Calculated properties

With PBEsol, we obtain for Ba2NdSbO6 in R-3 (uniaxially strained by -3.6% along [0001], zero transverse strain) (remark: doubtful: the cells may be in different spin or electronic states, so their differences needn't come from the stated change) a strain-induced change in total energy of 189.4 meV atom⁻¹ and a uniaxial stress (tension positive) of -7.682 GPa.